Calculated properties

Crystal	Method	Remark	Result
the reaction N2H4* → NH2NH* + H* on Ir(211)	rev-vdW-DF2	this method missed its lab check	activation energy from the adsorbed reactant 0.66 eV; Ea,app (from the gas-phase reactant) -1.42 eV
scission of surface-bound Ru(CO)3 into surface-bound Ru(CO)2 and CO on Ru(0001)	rev-vdW-DF2	this method missed its lab check; only an estimate, as no saddle converged	activation energy from the adsorbed reactant 0.21 eV
splitting of surface-bound MoO(NH3)Cl4 into surface-bound MoO(NH2)Cl4 and one hydrogen adatom on the (001) face of beta-Mo2N terminated by molybdenum and nitrogen	rev-vdW-DF2	this method missed its lab check; a much lower path may exist	activation energy from the adsorbed reactant 2.08 eV
reaction Mo(C6H6)* → Mo(cyclo[CCHCHCHCHCH])* + H* on Mo(110)	RPBE//rev-vdW-DF2	-	activation energy from the adsorbed reactant 0.93 eV